formula; case; theory; remark; TS energy referenced to the separated reactants, neutral dangling bond and gas-phase HF [eV]
a Ga dangling bond (backed by three N) near the interface of SiO2 on the polar faces of Al0.25Ga0.75N; 0.6 Å into the Al0.25Ga0.75N from interface 1, the metal face, (0001), of Al0.25Ga0.75N against SiO2, total charge 0, reaction: among the atoms of Ga• + HF, a step that breaks F-H and forms Al-F and O-H; DFT-HSE06; "one path at one site in one model; a more direct path may be much lower; an end point may not be fully relaxed; more than one step, with one saddle converged; not checked against measurements"; -0.43